Simulation summary

NaBiO2 in C2/c, (001) surface, 4.8 Å film by revPBE → surface energy 0.23 J/m2
(10-10)-oriented wurtzite CdSe surface, 7.5 Å slab by PET-MAD-S 1.6 (machine-learned potential) → surface energy 0.32 J/m2
(110)-oriented IrPtAl2 surface in P4/mmm, 6.1 Å slab by PET-OMAD-S (machine-learned potential) → surface energy 1.88 J/m2
(100)-oriented ZrSiS surface in P4/nmm, 5.3 Å slab by PET-MAD-S 1.6 (machine-learned potential) → surface energy 1.88 J/m2
(010)-oriented ZrPtSi2 surface in Pmc21, 13.9 Å slab by DFT (PBEsol) → surface energy 2.53 J/m2
LaCo2Ge2 in I4/mmm, (101) surface, 3.8 Å film by DFT (PBE) → surface energy 1.34 J/m2
(11-20)-oriented ordered Ga0.6Al0.4As surface in R3m, 4.0 Å slab by r2SCAN meta-GGA (remark: doubtful: it includes the strain energy of another functional's geometry) → surface energy 0.61 J/m2
(010)-oriented HfPtSi surface in Pnma, 3.9 Å slab by DFT (PBE) → surface energy 1.99 J/m2
NiAgCu2 in I-4m2, (100) surface, 7.4 Å film by DFT (PBEsol) → surface energy 1.70 J/m2
(001)-oriented AuCd-type MoPt surface, 9.8 Å slab by DFT (PBEsol) → surface energy 2.55 J/m2
(11-20)-oriented TiNbInC surface in P-6m2, 7.9 Å slab by r2SCAN meta-GGA (remark: doubtful: it includes the strain energy of another functional's geometry) → surface energy 2.29 J/m2
(100)-oriented rutile-type SiO2 surface, 8.5 Å slab by SevenNet-0 (machine-learned potential) → surface energy 1.07 J/m2 [experimental value: SiO2 (phase not stated): mean surface energy = 0.3 J/m²]
BaPSe3 in P21/c, (010) surface, 8.1 Å film by DFT (PBE) → surface energy 0.36 J/m2
(100)-oriented Ni3Pd surface in Pmmn, 8.4 Å slab by DFT (PBE) → surface energy 1.62 J/m2
(111)-oriented VPt3 surface in Pm-3m, 8.9 Å slab by BLYP (remark: doubtful: it includes the strain energy of another functional's geometry) → surface energy 1.18 J/m2
(110)-oriented MgAg2 surface in C2/m, 8.9 Å slab by EAM (force field) → surface energy 0.80 J/m2
CdMnTe2 in Pmn21, (100) surface, 9.2 Å film by PBE+U (remark: not the ground state; doubtful: it includes the strain energy of another functional's geometry) → surface energy 0.22 J/m2
(110)-oriented GaSb surface, 13.2 Å slab by PW91 (remark: doubtful: it includes the strain energy of another functional's geometry) → surface energy 0.48 J/m2
NaSb in P21/c, (001) surface, 5.5 Å film by r2SCAN meta-GGA → surface energy 0.22 J/m2
(110)-oriented TiAl surface in Pmmm, 9.5 Å slab by DFT (PBEsol) → surface energy 1.59 J/m2
PbSnTe2 in R-3m, (11-20) surface, 4.5 Å film by SevenNet-0 (machine-learned potential) → surface energy 0.13 J/m2
(100)-oriented ordered GaP0.6As0.4 surface in I-4m2, 7.9 Å slab by PBE+D4 (remark: doubtful: it includes the strain energy of another functional's geometry) → surface energy 0.95 J/m2
(110)-oriented YLuN2 surface in P4/mmm, 7.1 Å slab by LAK (remark: doubtful: it includes the strain energy of another functional's geometry) → surface energy 1.05 J/m2
(100)-oriented TiPdSi2 surface in Pmn21, 7.8 Å slab by MACE-MPA-0 (machine-learned potential) → surface energy 1.34 J/m2